{"compound": "SbTiY", "space_group": "#129", "method": "r²SCAN", "computed band gap [eV]": 0.00}
{"compound": "BrH4ILi2O2", "space_group": "#25", "system": "-1% uniaxial strain along [001]", "method": "r²SCAN", "strain-induced change in total energy [meV/atom]": 0.137, "stress along the uniaxial loading direction (positive for tension) [GPa]": -0.313}
{"compound": "MgFeNi2C", "space_group": "P4/mmm", "system": "-1% uniaxial strain along [100]", "method": "MACE-MPA-0 (machine-learned potential)", "lowest q = 0 optical phonon frequency ν_opt (minus sign if imaginary) [1/cm]": 102.7}
{"compound": "SnSi4C", "space_group": "Imm2", "system": "at 12 GPa", "method": "r²SCAN", "volume per atom [A^3/atom]": 16.8}
{"compound": "CaHfPt2Sn", "space_group": "#119", "method": "r²SCAN", "remark": "without LO-TO splitting", "highest optical phonon frequency at Γ [1/cm]": 187}
{"compound": "Zn5S2Se3", "space_group": "Imm2", "system": "-1.2% uniaxial strain along [010]", "method": "r²SCAN", "total (electronic + ionic) dielectric constant": 9.1}
{"compound": "VMn3Sn2C2", "space_group": "P3m1", "method": "PET-OMat-S (machine-learned potential)", "volume per atom [A^3/atom]": 12.9}
{"compound": "BaNiSn3", "space_group": "#107", "system": "+2% biaxial strain in the (001) plane, other dimensions held", "method": "r²SCAN", "lowest q = 0 optical phonon frequency ν_opt (minus sign if imaginary) [1/cm]": 74.09}